compound & case & functional & remark & result \\
\hline
free-standing ZrO$_2$ slab (parent phase: tetragonal P42/nmc, orientation: (001), cation layers: 6) & 2 oxygen per 26 Å² of each face exchanged for 2 fluorine apiece, indices for lattice parameters 3.6, 3.6 and 5.2 Å & one-shot HSE06 on r2SCAN+rVV10 orbitals and geometries & this method missed its lab check; it may have no barrier to the lower form; only metastable; the k-mesh can miss a band edge & ionization energy from the bulk VBM at the surface with the higher vacuum level 9.45 eV; E$_{vac}$ − E$_{VBM}$(bulk) on the side with the lower vacuum level 9.42 eV \\
freestanding Hf$_{0.5}$Zr$_{0.5}$O$_2$ membrane with (100) faces and 2 cation layers, derived from the polar oIII polymorph (Pca2_1) & c-axis polarization, plane-by-plane Hf/Zr alternation, top and bottom each with 2 × (2 F in place of one O) per 26 Å² cell & r2SCAN+rVV10 & not checked against measurements; the k-mesh can miss a band edge & surface ionization energy at the positive end of the polarization 9.78 eV; ionization energy of the negative polar surface 9.72 eV; EA of the positively polarized surface 4.76 eV; electron affinity (negative polarization face) 4.69 eV; computed VBM–CBM gap (counting any surface states) 5.03 eV \\
nonpolar o-phase (Pbcn) HfO$_2$ (101) film with 8 layers of metal ions and vacuum on both sides & hkl in the 4.9 × 5.7 × 5.2 Å cell setting, 3 H$_2$O/41 Å² adsorbed on each face & r2SCAN+rVV10 & not checked against measurements; sensitive to the arrangement of H; the k-mesh can miss a band edge & mean IE of the two faces 6.75 eV; depth of the conduction band minimum below the vacuum level, averaged over both faces 1.47 eV; computed VBM–CBM gap (counting any surface states) 5.28 eV \\
a free-standing (110) film of 4 cation layers cut from rutile (P42/mnm) TiO2 & 2×1 cell, with 2 H2O taken up on each face per 38 Å² cell & r2SCAN+rVV10 & not checked against measurements; sensitive to the arrangement of H; the k-mesh can miss a band edge & mean IE of the two faces 6.42 eV; depth of the conduction band minimum below the vacuum level, averaged over both faces 3.95 eV; computed VBM–CBM gap (counting any surface states) 2.47 eV \\
a free-standing (01-11) film of 6 cation layers cut from hexagonal (P-3m1) La2O3 & indexed on a 3.9 × 3.9 × 6.1 Å cell, 2×1 cell, with 5 HF taken up on each face per 55 Å² cell & r2SCAN+rVV10 & the same calculation in HSE06 missed its lab check; sensitive to the arrangement of H; the k-mesh can miss a band edge & IP (bulk VBM, average of both sides) 6.01 eV \\